crystal  symmetry  case  theory  remark  surface energy [J m⁻²]
cubic Al12Cr(001) slab  Im-3, no. 204  11.2 Å film  MACE-MPA-0 (machine-learned potential)  -  1.15
orthorhombic FeNb8(001) slab  Fmmm, no. 69  6.8 Å film  DFT (PBEsol)  -  2.53
rhombohedral NiPdF6(10-10) slab  R-3, no. 148  4.3 Å film  r2SCAN+rVV10  doubtful: it includes the strain energy of another functional's geometry  0.91
hexagonal Al3RhIr2Hf3(10-10) slab  P-62m, no. 189  18.6 Å film  DFT (r2SCAN)  -  2.38